Computed values

Formula & Space group & Case & Functional & Remark & Result \\
\hline
GaIn2Sc2N5 & R3m, #160 & (0001)-plane biaxial strain: +0.5% & PBEsol & - & unit cell dimension a 3.205 angstrom; cell length c 38.63 angstrom; volumetric mass density 6.660 g/cm^3; average nearest-neighbor distance 2.237 angstrom; distance from nitrogen to the closest atom in its first coordination shell 2.180 angstrom; longest N–X distance (X = first-shell neighbor) 2.323 angstrom \\
TiGe & F-43m, #216 & - & r2SCAN & without LO-TO splitting & highest phonon wavenumber at q = 0 (without LO–TO splitting) 261 cm^-1 \\
GeSi2 & P3m1 & on the lattice of SnSi2 & CHGNet 0.3.0 (machine-learned potential) & - & isotropic shear modulus μ (Hill approximation) 17.66 GPa; E_VRH 48.55 GPa; elastic tensor component C11 101.4 GPa; elastic tensor component C12 54.06 GPa; elastic tensor component C13 50.87 GPa; elastic tensor component C33 74.87 GPa \\
VWC2 & Pmm2, #25 & (100)-plane biaxial strain: -2.25% & PBE & - & volume 10 Å³/atom \\